hybrid DFT (HSE06) run on alpha-Al2O3, pair made of an O vacancy defect and substitutional Si on the Al site, charge -2, spin 1/2, about C1 symmetry, nucleus: O with 4 Al at 1.87 to 1.94 Å, 3.36 Å from the atom with the most spin (remark: the sign means little, as η is near 1) finished: nuclear quadrupole coupling constant of ¹⁷O = 2.28 MHz, EFG asymmetry parameter η = 0.90
DFT (r2SCAN) run on tetragonal TiAlN2 (titanium aluminum nitride) (space group I41/amd), Zn interstitial, an ordered alloy finished: partial charge on zinc from Bader analysis = 0.62 e, Zn site moment, m(Zn) = 0.0 μ_B, Ω_rel = 20.7 Å³, minimum Zn-N distance = 1.86 Å, minimum Zn-Al distance = 2.21 Å, minimum Zn-Ti distance = 2.24 Å
HSE06 on r²SCAN geometries run on amorphous In-Ga-Zn oxide (In:Ga:Zn = 2:1:2), In atom (bonded to 5 O; 3.66 Å from the defect) at an O vacancy (charge 0; the missing O was bonded to 1 In, 1 Ga and 1 Zn; nearest metals Ga at 1.6 Å, Zn at 1.6 Å, In at 2.0 Å, In at 3.5 Å and Ga at 3.6 Å) (remark: such values missed their lab check, which had only other elements; a learned potential made the glass) finished: ¹¹⁵In C_Q = -228 MHz
RPBE at r²SCAN's lattice run on alpha-quartz SiO2, N interstitial, charge +1, C1 symmetry finished: d(N–O) at the defect = 1.223 Å
LAK + Landauer transport run on fcc Cu Σ9 (221)[1-10] symmetrical tilt grain boundary containing N, interstitial, 1.3 solute atoms per nm² (remark: the same calculation in r2SCAN missed its lab check on pure metals' clean boundaries; may not be converged) finished: change in specific resistance relative to the clean grain boundary = 0.157 fΩ m², resistance-area product = 0.411 fΩ m², mean reflection coefficient for electrons = 31.8 %, ballistic Landauer conductance per unit area = 0.7747 ×10¹⁵ S/m²
RPBE//rev-vdW-DF2 run on elementary step SiBr3* → SiBr2* + Br* on the Si-terminated (210) surface of TiSi (cell with b < c < a) (remark: not checked against measurements) finished: energy of reaction with all species adsorbed separately = -0.13 eV
r²SCAN-D4//ωB97X-D3(BJ) run on gas-phase dissociation ZrCpMe3 → ZrMe3 + Cp (remark: not checked against measurements) finished: bond dissociation energy (BDE) at 0 K = 4.20 eV
r²SCAN on r²SCAN+rVV10 geometries run on 180° domain wall on the (100) plane in tetragonal PbTi0.583Zr0.417O3, one random arrangement of 180 sites (remark: not checked against measurements; the path didn't fully converge) finished: mean ΔEDW,mig (flat wall, single step) = 46 mJ/m²
DFT (r2SCAN) run on Y- and Nb-codoped o-HfO2 (Pca2₁), Y at 6.25% and Nb at 6.25% of the cation sublattice, stress-free, one quasi-random Hf28Y2Nb2O64 cell, uniform polarization reversal with the polar and spacer layers swapping roles (remark: the same calculation in r2SCAN+rVV10 missed its lab check; another path to the same state is lower; real films switch at far lower fields) finished: forward-switching intrinsic Ec, from the steepest gradient of the energy–polarization path = 15.0 MV/cm, intrinsic coercive field from max. dE/dP along the path, backward switching = 15.9 MV/cm
r²SCAN+rVV10 run on AlCl3 on AlN(0001) with 75% of top Al sites capped by OH and 25% by H2O, coverage 1.00 per nm², intact (remark: not checked against measurements; the slab has an unscreened polarization field; the surface is metastable, as it has a lower form; a bond of the surface opens) finished: adsorption energy relative to ½ Al2Cl6 = -2.23 eV
LAK on r²SCAN geometries run on amorphous oxide with a metal composition of In:Ga:Zn = 3:1:2, O atom (bonded to 2 In and 1 Ga; 3.02 Å from the defect) at interstitial H (charge -1; as a hydroxyl; nearest metals Zn at 2.3 Å, In at 2.4 Å, In at 2.7 Å, In at 2.8 Å and In at 3.0 Å) (remark: such values missed their lab check; a learned potential made the glass; metals trap two of the electrons, and in HSE06 such forms are almost never as stable as charge +1; includes a lasting rearrangement of the glass) finished: ¹⁷O C_Q = 4.10 MHz
HSE06 on r²SCAN geometries run on amorphous oxide with a metal composition of In:Ga:Zn = 1:3:6, Ga atom (neighbours O at 1.88, 1.90 and 1.90 Å; H at 2.13 Å; nearest metal Zn at 2.72 Å; 1.7 Å from the defect) with the most spin in its sphere at an O vacancy holding one H (charge 0; as H on metal; the missing O was bonded to 1 Ga and 2 Zn; nearest metals Ga at 1.7 Å, Zn at 1.8 Å, Zn at 2.2 Å, Zn at 2.6 Å and Ga at 3.2 Å) (remark: not checked against measurements; a learned potential made the glass; this method's Ga and In couplings were 30 to 70% too small in two measured radicals; the isotropic part lacks core polarization; this form is never the stable one in HSE06) finished: ⁶⁹Ga Fermi-contact hyperfine constant = 2340 MHz, smallest-magnitude ⁶⁹Ga A-tensor principal value = 2273 MHz, ⁶⁹Ga HFC tensor principal value of intermediate magnitude = 2274 MHz, largest-magnitude principal value of the ⁶⁹Ga hyperfine tensor = 2474 MHz
DD-RSH-CAM run on diamond-cubic Ge, substitutional Er (remark: this method missed its lab check) finished: upper limit of the stable charge-state range = 0.00 e, q_min (lowest stable charge state) = -1 e
r²SCAN+rVV10 run on free-standing (010) slab of polar orthorhombic (Pca21) ZrO2 with 6 cation layers, polar axis c, with 2 HF taken up on each face per 27 Å² cell (remark: not checked against measurements; sensitive to the arrangement of H; the k-mesh can miss a band edge) finished: ionisation potential referenced to the higher of the two faces' vacuum levels = 7.32 eV, ionisation energy on the lower-vacuum-level side = 7.18 eV, higher-vacuum-level-side electron affinity = 2.76 eV, electron affinity (E_vac − EC), lower-E_vac surface = 2.61 eV, calculated band gap (counting any surface states) = 4.56 eV
r²SCAN-D4//ωB97X-D3(BJ) run on the gas-phase dissociative electron attachment e⁻ + HfCp2H2 → HfCp2H⁻ + H (remark: not checked against measurements; a ground state's spin is unsure) finished: 0 K thermochemical threshold energy = 2.73 eV
PBEsol on rescaled r²SCAN geometries run on TaN (space group P-6m2), free-standing 0.72 nm thick (0001) film, 5 atomic layers, both faces Ta-terminated, with 6.7 Cl atoms/nm² adsorbed in an ordered layer on the top face (remark: a slightly lower magnetic state may exist) finished: density of states at the Fermi energy per conductor atom = 0.364 states/(eV atom)
HSE06-D3(BJ)//r²SCAN+rVV10 run on Si(110), with one H on each top Si atom, etch step (*Si)(*SiH)2SiH + H2O(g) → (*SiH)2SiH(OH) + *SiH (H2O breaking the Si-Si back bond), 1.25 nm² cell (remark: not checked against measurements) finished: E_ads = E(surface + reactant) − E(surface) − E(reactant) = -0.13 eV, reaction energy ΔEr (product relative to isolated reactants) = -0.03 eV
transition-state theory with Eckart tunneling on PBE0-D3(BJ)//ωB97X-D3(BJ) run on gas-phase reaction SiCl(CH3)3 + SiF(OH)(OSiH3)2 → Si(CH3)3(OSiF(OSiH3)2) + HCl, second reactant: a molecular model of a silanol beside a fluoride; surface modeled: silica (remark: not checked against measurements) finished: log₁₀[k∞(100 °C)/(cm³ molec⁻¹ s⁻¹)] = -31.7, log₁₀[k∞(200 °C)/(cm³ molec⁻¹ s⁻¹)] = -28.6, log₁₀[k∞(300 °C)/(cm³ molec⁻¹ s⁻¹)] = -26.5, log₁₀[k∞(400 °C)/(cm³ molec⁻¹ s⁻¹)] = -25.0
PBEsol + dilute-defect thermodynamics run on Al3Ti (space group I4/mmm), Al vacancy, site of multiplicity 4 and symmetry -4m2, D022 structure (remark: the same calculation in r2SCAN missed its lab check on diffusion in compounds) finished: E_f^eff (300 °C, stoichiometric) = 2.59 eV, Arrhenius formation energy at 300 °C in Al-rich material (0.2 at.% excess Al) = 2.90 eV, Arrhenius formation energy at 300 °C in Ti-rich material (0.2 at.% excess Ti) = 2.27 eV
DD-PBE0 run on interstitial molecular N2 in amorphous indium gallium oxide (In:Ga = 1:1), at a site beside a void where it rests at charge 0 as an N2 molecule, with N bonded to In at 2.50 Å, and N bonded to no metal, Fermi level at the conduction band minimum, against N2 gas (remark: a learned potential made the glass; not checked against measurements; without dispersion; one site in one model) finished: ΔEf (charge 0) = 1.55 eV
ωB97X-D3(BJ) run on gaseous NbMe, name: methylniobium finished: Hirshfeld charge of the niobium atom = 0.25 e, methyl ligand charge (Hirshfeld) = -0.25 e, Hirshfeld atomic spin population of niobium = 3.91, Hirshfeld-partitioned spin population of the methyl fragment = 0.09
r²SCAN + T-matrix and Boltzmann transport run on rutile SnO2, substitutional F on the O site, charge +1, no free-carrier scattering, 1e20 defects/cm³ (remark: this method missed its lab check on dopants that give free carriers; the defect's scattering is probably a little low) finished: mode-averaged phonon-defect scattering rate at ν = 1.5 THz = 0.20 ns⁻¹, mode-averaged phonon-defect scattering rate at ν = 2 THz = 0.82 ns⁻¹, mode-averaged phonon-defect scattering rate at ν = 3 THz = 9.6 ns⁻¹, mode-averaged phonon-defect scattering rate at ν = 4 THz = 14 ns⁻¹, mode-averaged phonon-defect scattering rate at ν = 6 THz = 34 ns⁻¹, mode-averaged phonon-defect scattering rate at ν = 8 THz = 45 ns⁻¹
RPBE ΔSCF on r²SCAN+rVV10 geometries run on bare TiN(100), C atom (bonded to H and 2 C; one of 5 alike) of intact adsorbed PhSH, coverage 0.86 per nm² (remark: its lab check passed, but had no case like this) finished: Fermi-referenced C 1s XPS binding energy calibrated to a single measured peak = 284.94 eV
r²SCAN+rVV10 run on initially bare RuAl(110), after adsorbing 23.9 F per nm², reaction 1/2 F2(g) → F(surface), 1.00 nm² cell (remark: this method missed its lab check; a rebuilt layer, which a real surface needn't reach; r2SCAN+rVV10's magnetism here may be an artefact) finished: ΔEr averaged over coverage from 0 to this value = -4.25 eV, mean reaction energy between 16.0 nm⁻² and this coverage = -4.20 eV
optB88-vdW//rev-vdW-DF2 run on cyclo[CH(SiH3)CHCHCHCH] adsorbed on Sc/Si-terminated ScSi(010) (axes c < a < b) (remark: the same calculation in rev-vdW-DF2 missed its lab check; the program warned about an electronic state) finished: E_ads (negative if bound) = -2.24 eV, energy of formation from SiH4(g), CH4(g) and H2(g) = 3.73 eV
DFT (LDA) run on (110)-stacked superlattice of perovskite-structured SrTiO3 and BaTiO3, 2 and 2 cation planes in turn, stress-free, space group Pc, pseudocubic axes a ≤ b (remark: not checked against measurements) finished: lattice parameter along the a axis = 3.904 Å, lattice constant b = 3.904 Å, cell length c = 3.897 Å, unit-cell volume per formula unit (V/Z) = 59.39 Å³, average bond angle at anions shared by neighboring octahedra = 175.7 °, largest cell-angle deviation Δθ_max from 90° = 0.2 °
DFT-PBEsol run on anatase TiO2:La,Cl (2 La replacing Ti, 2 Cl replacing O, 8-formula-unit cell), lowest arrangement found, stress-free, space group P-1, the ideal anatase cell's axes a ≤ b (remark: the same calculation in PBEsol on the r2SCAN+rVV10 structure missed its lab check; the anatase cell is probably only metastable; the anatase cell is partly reconstructed) finished: optical dielectric constant along the a axis = 4.96, bb component of the electronic dielectric tensor = 5.02, ε∞ along c = 5.08
r²SCAN on r²SCAN+rVV10 geometries run on bare Rh(111) surface, surface Rh atom (bonded to 9 Rh, and to Si of the adsorbate; level with the adsorbate-free surface's top heavy atom; one of 2 alike) beside reacted SiMe3Cl (split into C2H6Si (on Rh), CH3 (on Rh) and Cl (on Rh)), coverage 1.01 per nm² (remark: other products may be lower) finished: initial-state Bader charge of Rh (no core hole) = -0.01 e, net Bader charge of the core-ionized rhodium atom, core-hole charge included = -0.12 e
LAK run on hexagonal Y3NiAl3Ge2 (yttrium nickel aluminum germanide) (space group P-62m), r2SCAN structure finished: ballistic conductance per unit area across the (0001) plane = 0.241 ×10¹⁵ S/m², ballistic conductance per unit area across the (10-10) plane = 0.358 ×10¹⁵ S/m², ballistic conductance per unit area across the (11-20) plane = 0.358 ×10¹⁵ S/m², ballistic conductance per unit area across the (10-11) plane = 0.307 ×10¹⁵ S/m²
ωB97M-V without VV10//ωB97X-D3(BJ) run on gaseous ZnFBr, name: bromofluorozinc finished: permanent electric dipole moment = 0.95 D
PBE0-D3(BJ) run on gas-phase reaction Al(CH3CH(CH2)CH3)Cl2 → Al(CH3CH(CH2)CH3)Cl + Cl (remark: not checked against measurements) finished: reaction enthalpy ΔrH at T = 298 K = 482.2 kJ mol⁻¹, entropy of reaction at 298 K and 1 bar = 129 J/(mol K)
r²SCAN+rVV10 run on freestanding HfO2 membrane with (010) faces and 6 cation layers, derived from the monoclinic P21/c polymorph, with 2 HCl taken up on each face per 26 Å² cell (remark: not checked against measurements) finished: d_1,2 (cation layers numbered from the surface, mean of both surfaces) = 2.584 Å, d_2,3 (cation layers numbered from the surface, mean of both surfaces) = 2.599 Å, d_3,4 (cation layers numbered from the surface, mean of both surfaces) = 2.590 Å